Measurements on undoped K2Sn2S5 (monoclinic, C2/c) find a band gap of 2.36 eV. At the hybrid DFT (HSE06) level, a neutral S vacancy (site 2 of 3) in K2Sn2S5 in C2/c (36-atom cell) shows a theoretical largest energy gap near the Fermi level of 1.787 eV and a theoretical highest occupied to lowest unoccupied eigenvalue gap of 1.787 eV.